Simulation summary

## triclinic ZrCa4N4 (P-1)
diffusion Monte Carlo on cohesion (with LDA's fixed nodes) results
DMC cohesive energy: 4.91 eV atom⁻¹

## triclinic Ga3Fe3Si2 (P-1)
r²SCAN results
bulk elastic modulus: 132 GPa

## cubic GaRuMn2
r²SCAN results
V/N: 13.9 Å³/atom

## rhombohedral SrBa2TeO6 (R-3)
HSE06 results
calculated direct band gap: 5.41 eV

## tetragonal Pd5TmAs (P4/mmm)
r²SCAN results
V/N: 16.6 Å³/atom

## orthorhombic IrNiO4 (Cmmm)
r²SCAN results
magnetization M: 0.00 μ_B/atom

## tetragonal Al2ZnGeN4 (I-42m)
r²SCAN results
G: 117 GPa
elastic modulus: 294 GPa

## V3Cr2Ga (P-3m1), (0001) surface, no spin
PBEsol results
γ_surf: 2.73 J m⁻²

## orthorhombic Al6Co5 (Immm)
r²SCAN results
formation enthalpy: -0.46 eV atom⁻¹

## FeB-type hafnium monosilicide
r²SCAN results
G: 103 GPa
elastic modulus: 255 GPa

## tetragonal TiZrAs (I4/mmm), (110) face
r²SCAN results
γ_surf: 1.84 J m⁻²

## trigonal Al2NbTi3 (P-3m1)
PBEsol with the coupling to phonons results
Sommerfeld coefficient: 26.46 mJ/(mol K²)

## rhombohedral NiGeB2O6 (R-3)
HSE06 results
magnetization M: 0.20 μ_B/atom

## antiperovskite ZnCo3N
r²SCAN results
volumetric mass density: 8.27 g/cm3
decomposition energy (negative if stable): -24 meV/atom
cohesion energy: 4.14 eV atom⁻¹
density of states at the Fermi energy: 0.50 per eV per atom

## half-Heusler RhScTe
the relaxation of a second structure type (r2SCAN) results
ΔEg (DFT, original → ZrBeSi-type structure): -0.84 eV
ΔV/V for the transformation to the ZrBeSi structure type: -2.9 %

## chromium aluminium carbide MAX phase (P63/mmc)
r²SCAN results
V/N: 11.3 Å³/atom

## orthorhombic Ga2TaHf3 (Fmm2)
r²SCAN results
magnetization M: 0.00 μ_B/atom

## TiVO3 (R-3), (01-15) surface
r²SCAN results
γ_surf: 1.53 J m⁻²

## As2O3 (P21)
HSE06 results
calculated direct band gap: 4.43 eV
measured: As2O3 (monoclinic, P21/c): band gap = 4.0 eV

## trigonal Ca2MgC3O9 (P31c)
diffusion Monte Carlo on cohesion (with LDA's fixed nodes) results
DMC cohesive energy: 5.87 eV atom⁻¹

## cubic ZnIr4Sc3 (Im-3m), double counting: fixed, bands: pbesol, kelvin: 600
PBEsol+DMFT at 600 K with a fixed double counting, paramagnetic results
DMFT gap in the paramagnetic phase: 0.0 eV
effective mass enhancement from dynamical mean-field theory: 1.04
DMFT-calculated electronic heat capacity coefficient per f.u.: 5.8 mJ/(mol K²)
largest screened local moment along one axis from paramagnetic DMFT: 0.00 μB
highest DMFT-calculated instantaneous local moment along the quantization axis: 1.24 μB

## orthorhombic CdBaS2 (Pmc21)
r2SCAN+rVV10 results
calculated band gap: 1.82 eV

## orthorhombic BiCu5Y12 (Immm)
r²SCAN results
magnetization M: 0.00 μ_B/atom

## monoclinic ordered Sr0.5Ca0.5O2 (C2/m)
r²SCAN results
volumetric mass density: 3.81 g/cm3
cohesion energy: 4.63 eV atom⁻¹